formula, symmetry, functional, remark, "E_mix (ref. Sn2Ge2SeTe3 and Sn2Pb2SeTe3, both R3m) [meV per atom]"
Sn2PbGeSeTe3, Pm, HSE06, doubtful: it includes the strain energy of another functional's geometry, -1.038